Q: What does r2SCAN+rVV10 give for K2MnBr6 [I4/m]?
A: The net magnetization is 0.00 Bohr magnetons per atom.